[r²SCAN] ZnNdSbO [P4/nmm]: shear modulus = 29 GPa, Young's modulus = 76 GPa
[r²SCAN+rVV10] W2Y2O7 [Cm]: shear modulus = 84 GPa, Young's modulus = 221 GPa
[r²SCAN] Ga4Zn4Sr3 [Immm]: shear modulus = 31 GPa, Young's modulus = 76 GPa
[r²SCAN] CrTi2B6 [P6/mmm]: shear modulus = 244 GPa, Young's modulus = 552 GPa
[r²SCAN] InNaTe2 [I-42d]: shear modulus = 6 GPa, Young's modulus = 17 GPa
[r²SCAN+U] Mo16Y15LaO48 [Cm]: shear modulus = 71 GPa, Young's modulus = 189 GPa
[r²SCAN] Lu2Ba3O6 [I4/mmm]: shear modulus = 43 GPa
[r²SCAN+rVV10] LaSnBi [Cmcm]: shear modulus = 35 GPa, Young's modulus = 87 GPa
[r²SCAN] AgNi2La2 [Cmmm]: shear modulus = 18 GPa, Young's modulus = 49 GPa
[r²SCAN] ReFe15Pt40 [P1]: shear modulus = 70 GPa, Young's modulus = 190 GPa
[r²SCAN] RuMn3 [Cmcm]: shear modulus = 60 GPa, Young's modulus = 154 GPa
[r²SCAN] Au15Ag40Pd [P1]: shear modulus = 30 GPa, Young's modulus = 83 GPa
[r²SCAN+rVV10] BiMgK [P4/nmm]: shear modulus = 15 GPa, Young's modulus = 37 GPa
[r²SCAN] GaNi5As2 [Immm]: shear modulus = 64 GPa, Young's modulus = 172 GPa
[r²SCAN] TaSr2N3 [C2/c]: shear modulus = 41 GPa, Young's modulus = 104 GPa
[r²SCAN] Hf3CaN4 [R-3m]: shear modulus = 161 GPa, Young's modulus = 390 GPa
[GGA-PBEsol] Hf6Ni8Be15 [Fm-3m]: shear modulus = 102 GPa, Young's modulus = 252 GPa
[r²SCAN+U] Ni8GaSn8O48B15 [R3]: shear modulus = 87 GPa, Young's modulus = 223 GPa
[r²SCAN+D4] Tm3N2 [R-3m]: shear modulus = 56 GPa, Young's modulus = 144 GPa
[r²SCAN+rVV10] CdAlBiTe [R3m]: shear modulus = 19 GPa, Young's modulus = 51 GPa
[r²SCAN] MgGeSb2 [I-42d]: shear modulus = 21 GPa, Young's modulus = 54 GPa
[r²SCAN] SrMo2O4(AsO4)2 [P21/c]: shear modulus = 33 GPa, Young's modulus = 84 GPa
[r²SCAN] Fe3Co [P4/mmm]: shear modulus = 101 GPa, Young's modulus = 258 GPa
[r²SCAN] Sc5SeS5 [C2/m]: shear modulus = 58 GPa, Young's modulus = 141 GPa